Calculations on Sc₂Mn₃Zn₃Cd (space group Cm) with SevenNet-0 (machine-learned potential) (remark: doubtful: the cell and its end members may not have kept one structure) yield an E_mix (ref. Sc₂Mn₃Zn₄ and Sc₂Mn₃Cd₄, both Fmmm) of 9.296 meV atom⁻¹.

With HISS, we obtain for Sc2Mn3Zn2Cd2 (space group Fmm2) (remark: doubtful: it includes the strain energy of another functional's geometry) an E_mix (ref. Sc₂Mn₃Zn₄ and Sc₂Mn₃Cd₄, both Fmmm) of 431.4 meV atom⁻¹.